DFT results

crystal, case, functional, result
homogeneous gas-phase protolytic reaction between TaBr4I and HI producing TaBr3I2 and HBr, -, ωB97X-D3(BJ), "Ta–Br bond distance (reacting bond, first reactant) 2.46 angstrom; MBO of the reacting Ta–Br bond in reactant 1 1.15; Hirshfeld atomic charge on tantalum in reactant 1 0.45 e; length of the reacting H–I bond in the second reactant 1.61 angstrom; H–I Mayer bond order in the second reactant (reacting bond) 0.99"
the reactant complex of the gas-phase protolysis TaBr5 + CH3CH2OH → Ta(CH3CH2O)Br4 + HBr, singlet, ωB97X-D3(BJ), d(Ta–Br) for the bond broken by the reaction 2.50 angstrom; Mayer bond order of the Ta–Br bond broken in the reaction 1.03; d(H–O) for the bond broken by the reaction 0.97 angstrom; Mayer bond order of the H–O bond broken in the reaction 0.91; r(Ta–O) for the bond made in the reaction 2.26 angstrom; Ta–O Mayer BO (bond made in the reaction) 0.40